Simulation summary

zinc-blende ZnSe [F-43m], B on Zn's site by hybrid DFT (HSE06) → r_min(B–Se), charge state q = +1 2.13 Å, distance of the B atom from the lattice site, charge +1 0.02 Å